{"compound": "IrPS", "space_group": "P213", "system": "+1.2% uniaxial strain along [001]", "method": "SevenNet-0 (machine-learned potential)", "remark": "without LO-TO splitting", "highest phonon wavenumber at q = 0 (without LO–TO splitting) [cm^-1]": 359}
{"compound": "orthorhombic Mg2PbSeTe3Zn", "space_group": "No. 38", "system": "on the lattice of HgMg2ZnSeTe3", "method": "PET-MAD-S 1.6 (machine-learned potential)", "remark": "without LO-TO splitting", "highest phonon wavenumber at q = 0 (without LO–TO splitting) [cm^-1]": 297}